{"compound": "MgScCl4", "space_group": "P2/m", "method": "r²SCAN+rVV10", "magnetic moment [μB/atom]": 0.00}
{"compound": "bismuth indium iridium oxide Bi3InIr4O14", "space_group": "R-3m, no. 166", "method": "r²SCAN", "density [g/cm³]": 10.74, "energy above competing phases [meV/atom]": -5, "cohesive energy [eV/atom]": 4.70, "states at Fermi level [per eV per atom]": 0.40}
{"compound": "BeInAl2SiN5", "space_group": "P2_1, no. 4", "method": "G₀W₀@r²SCAN, before the exciton", "calculated band gap by G0W0, before the exciton [eV]": 5.09}
{"compound": "manganese cobalt boride Mn22CoB6", "space_group": "C2, no. 5", "method": "r²SCAN", "formation energy [eV/atom]": -0.16}
{"compound": "calcium manganese hafnium selenide CaMnHf2Se6", "space_group": "Cmc2_1, no. 36", "method": "r²SCAN", "volume [Å³/atom]": 24.4}
{"compound": "Si2Sb2Te", "space_group": "P2/c, no. 13", "method": "r²SCAN+rVV10", "volume [Å³/atom]": 27.6}
{"compound": "iron beryllium silicide Fe4Be3Si", "space_group": "I4/mcm, no. 140", "system": "(102)-oriented surface", "method": "PBEsol", "work function [eV]": 4.68}
{"compound": "CoRu5", "space_group": "P-6m2", "method": "r²SCAN", "volume [Å³/atom]": 13.1}
{"compound": "Rh2SbTe6", "space_group": "C2/m", "system": "no spin", "method": "r²SCAN+rVV10", "density [g/cm³]": 7.67, "cohesive energy [eV/atom]": 3.60, "states at Fermi level [per eV per atom]": 0.341}
{"compound": "SmS", "space_group": "Fm-3m", "method": "r²SCAN", "remark": "4f levels left out", "calculated band gap [eV]": 0.00, "measured": "band gap 0.2 eV (semiconducting, 4f-5d separation)"}
{"compound": "hafnium niobium oxide HfNb2O5", "space_group": "P-1, no. 2", "method": "r²SCAN", "formation energy [eV/atom]": -3.00}
{"compound": "hafnium niobium silicide HfNbSi2", "space_group": "P2_1/c, no. 14", "method": "r²SCAN", "volume [Å³/atom]": 16.3}
{"compound": "Y2CoNi9", "space_group": "Immm", "method": "r²SCAN", "formation energy [eV/atom]": -0.27}
{"compound": "TaCN3", "space_group": "R-3, no. 148", "method": "r²SCAN+rVV10", "density [g/cm³]": 7.53, "energy above competing phases [meV/atom]": 181, "cohesive energy [eV/atom]": 6.62}
{"compound": "hafnium arsenide HfAs2", "space_group": "Pnma, no. 62", "method": "r²SCAN+rVV10", "magnetic moment [μB/atom]": 0.00}
{"compound": "copper zinc beryllium oxide Cu3ZnBeO5", "space_group": "Pmna, no. 53", "method": "r²SCAN+U", "volume [Å³/atom]": 10.2}
{"compound": "Ba2V3CrAs4", "space_group": "P42/mcm", "method": "r²SCAN", "formation energy [eV/atom]": -0.85}
{"compound": "scandium vanadium oxide Sc3VO6", "space_group": "R-3, no. 148", "method": "r²SCAN+U fit to orders", "Curie-Weiss temperature by the fit to orders [K]": 2, "mean-field Curie temperature by the fit to orders [K]": 2.0}
{"compound": "delta-FeSe", "method": "a test of r²SCAN's magnetic order (no splitting calculated)", "mean altermagnetic splitting in HSE06 [eV]": 0.000}
{"compound": "scandium nickel phosphide ScNi4P2", "space_group": "P4_2/mnm, no. 136", "method": "r²SCAN", "volume [Å³/atom]": 12.0}
{"compound": "P2O5", "space_group": "P2_1/m, no. 11", "method": "r²SCAN+rVV10", "bulk modulus [GPa]": 37, "measured": "P2O5 (amorphous): bulk modulus 24.8 GPa (293 K)"}
{"compound": "cobalt palladium zirconium oxide CoPdZrO6", "space_group": "P-31m, no. 162", "method": "r²SCAN+U", "volume [Å³/atom]": 10.8}
{"compound": "titanium cobalt copper carbide Ti5Co2CuC5", "space_group": "P4/mmm, no. 123", "method": "r²SCAN", "density [g/cm³]": 5.78, "cohesive energy [eV/atom]": 6.41, "states at Fermi level [per eV per atom]": 0.148}
{"compound": "Zn2SnSbAsTe", "space_group": "P3m1, no. 156", "method": "r²SCAN+rVV10", "volume [Å³/atom]": 28.2}
{"compound": "IrTeF7", "space_group": "P2/c, no. 13", "method": "r²SCAN+rVV10", "volume [Å³/atom]": 12.7}
{"compound": "titanium silicide Ti4Si", "space_group": "Ibam, no. 72", "method": "r²SCAN", "remark": "the magnetic order is undecided", "magnetic moment [μB/atom]": 0.00}
{"compound": "Fe2CoPt intermetallic", "space_group": "P4/mmm, no. 123", "method": "r²SCAN", "formation energy [eV/atom]": -0.25}
{"compound": "lithium iron arsenide LiFeAs", "space_group": "P4/nmm, no. 129", "system": "double counting: fixed, bands: r2scan, kelvin: 600", "method": "r²SCAN+DMFT at 600 K with a fixed double counting", "magnetic ions' share of the states at the poorer edge of the gap by DMFT, taken as 0 if there is no gap or a wide band sets it [%]": 0.00}
{"compound": "HgNiO2", "space_group": "R-3m", "method": "r²SCAN+U", "largest atomic moment [μB]": 1.69, "magnetisation [T]": 0.00, "lead of parallel spins over the best other order [meV per magnetic atom]": -14}
{"compound": "magnesium nickel manganese oxide Mg4Ni3Mn5O16", "space_group": "P2/m, no. 10", "method": "r²SCAN+U", "formation energy [eV/atom]": -2.10}
{"compound": "Zr8TaN9", "space_group": "I4/mmm", "method": "r²SCAN", "volume [Å³/atom]": 11.9}
{"compound": "magnesium titanium selenide Mg3TiSe5", "space_group": "P2_1/m, no. 11", "method": "r²SCAN+rVV10", "magnetic moment [μB/atom]": 0.00}